DFT results

According to harmonic transition-state theory on RPBE//rev-vdW-DF2, Al–N(CH3)2 bond cleavage in Al(N(CH3)2)(CH3)* to Al(CH3)* + N(CH3)2* on the Al-terminated (110) surface of D023-ZrAl3 has a log10 of the forward rate constant in s⁻¹ (200 °C) of 7.1, a log10 of the forward rate constant in s⁻¹ (300 °C) of 8.1, a log10 of the forward rate constant in s⁻¹ (400 °C) of 8.9 and a log10 of the backward rate constant in s⁻¹ (300 °C, per site at unit coverages) of 6.3. At the ωB97M-V/SMD//B3LYP-D4 with no outer waters level, the aqueous species Cr(SO4)2(H2O)4⁻ (octahedral, quartet, ligand bound by 2 sulfuryl O; ligand, in any protonation state: sulfate) shows a HOMO energy of -10.142 eV, a LUMO energy (may be a diffuse state) of 0.299 eV, a continuum solvation energy of -374.5 kJ/mol and a dipole moment (about the center of mass) of 4.49 D. According to PBEsol on HSE06 geometries, N on O's site next to Sr on Zr's site in monoclinic ZrO2 in P21/c (charge +2, spin 1/2, on the O site with 3 Zr at a mean 2.09 Å, about C1 symmetry, nucleus: Zr with 6 O at 2.07 to 2.20 Å and 1 N at 2.41 Å, 2.41 Å from the atom with the most spin) has a quadrupole coupling eQVzz/h of ⁹¹Zr of -44.5 MHz and a net spin on the atom (in its Voronoi cell) of -0.001 electrons. At the r2SCAN+rVV10 level, polar orthorhombic HfO2 (space group Pca2_1) with 3.12% of the cations replaced by Y and 3.12% by V (fully relaxed, one Hf30YVO64 special quasirandom structure (SQS), single-domain, x_1 along the long axis and x_3 along P, with P referenced to fluorite) (remark: not checked against measurements) shows a piezoelectric constant d33 of -2.1 pm/V, a piezoelectric constant d31 of -5.8 pm/V, a piezoelectric constant d32 of -2.1 pm/V, a piezoelectric constant d15 of -4.5 pm/V, a piezoelectric constant d24 of 6.9 pm/V and a piezoelectric constant d33,f of a clamped film (along c) of -4.22 pm/V. According to r2SCAN on HSE06 geometries, a B-on-N antisite neighboring a B-on-N antisite (BN–BN) in h-BN in No. 194 (at the experimental lattice constants, +1 charge state, spin-1/2, near-Cs symmetry) has a net spin on all the B atoms of 0.59 electrons and a net spin on all the N atoms of 0.41 electrons. At the DD-PBE0 on HSE06 geometries level, Ti at the Mg position neighboring B at the Mg position (TiMg–BMg) in Mg1 O1 in No. 225 (charge +2, spin 1/2, about C1 symmetry, nucleus: Ti with 6 O at 1.97 to 2.15 Å, part of the defect and with the most spin) (remark: not checked against measurements) shows a quadrupole coupling eQVzz/h of ⁴⁷Ti of 41.0 MHz. At the PBE0-D3(BJ)/SMD//B3LYP-D4 level, the aqueous cleavage of the Si-O bond of Si(OSiH3)(CH3)2-OSiH3 (a cluster model of a low-k organosilicate) by H2F3⁻ (3 further explicit waters, etchant at 1 mol/L, associative path) (remark: this method missed its lab check; the change with temperature is unreliable; a lower path may exist) shows a log10 of the Eyring rate per bond in s⁻¹ (80 °C, 1 mol/L of etchant) of -0.8. According to r2SCAN ΔSCF, an O atom (bonded to 1 Si at 1.57 Å and 1 La at 2.24 Å with an angle of 120°; bonded to the added La; 3.5 Å into the amorphous SiO2 from the electrode's outer plane) at La on Si's site (3.9 Å into the amorphous SiO2 from the electrode's outer plane) in a stack of amorphous SiO2 capacitor with Mo(110) electrodes and 1.8 excess O atoms per nm² (remark: atoms' shifts narrowly missed their lab check; one small model of the interface; the stack has a lower, rebuilt form; includes a wider rearrangement of the stack; atoms move off their sites; the shift's zero is unsure by a few tenths of an eV) has a core-level O 1s binding-energy shift (relative to the mean line 3 to 5.5 Å from the metal in the amorphous SiO2 without the defect) of -2.71 eV.